RPBE//rev-vdW-DF2 gives the decomposition of chemisorbed or physisorbed AlClI₃ to surface-bound AlI₃ and Cl on Al/Co-terminated CoAl(110) (remark: a lower path, on which other bonds change too, may exist; the saddle is mainly another motion than the bond's breaking) an Ea from the adsorbed reactant of 0.51 eV. RPBE//rev-vdW-DF2 gives the reaction Ru(acac)3* → Ru(acac)2* + acac* on Ru(0001) precovered with 0.6 acac per nm² (1.59 nm² cell, acac: acetylacetonate) (remark: the barrier may be too high, as the path starts above the reactants' lowest state; DFT didn't follow the whole path; the reactant is unbound in this method, so this means little) an Ea from the adsorbed reactant of 0.38 eV. optB88-vdW//rev-vdW-DF2 gives the elementary step BBB* + * → B2* + B* on CoSi₂(111) with Si termination (remark: the same calculation in rev-vdW-DF2 missed its lab check; a pose that displaces a surface atom is lower; the saddle has no imaginary mode on a rigid slab; the surface itself rearranges; a lower path, on which other bonds change too, may exist) an Ea from the adsorbed reactant of 0.81 eV. r2SCAN+rVV10//rev-vdW-DF2 predicts that the reaction CH2OH* → CH2* + OH* on W(110) (remark: the same calculation in rev-vdW-DF2 missed its lab check) has an Ea from the adsorbed reactant of 0.21 eV.